Calculated properties

Calculations on triclinic GaAlNi4Si2Ge4 (space group P1) (periodic 2/2 multilayer) with PBEsol yield a cell volume per atom of 14 Å³ per atom.
With HSE06, we obtain for Ba4SbBiO (space group I4mm) a unit-cell parameter a of 5.251 angstrom, a c-axis lattice parameter of 18.84 angstrom, a theoretical density of 5.727 g/cm3, a mean nearest-neighbor separation of 3.025 angstrom and a ⟨d_NN⟩ for Ba of 2.844 angstrom.
With rSCAN, we obtain for tetragonal Ni4Co2MoMn (space group P4/mmm) (periodic 2/2 multilayer) (remark: doubtful: it includes the strain energy of another functional's geometry) a formation energy per atom of 0.0 eV atom⁻¹.
Calculations on tetragonal ScSeF (space group P4/nmm) with r2SCAN yield a formation energy per atom of -2.9 eV atom⁻¹.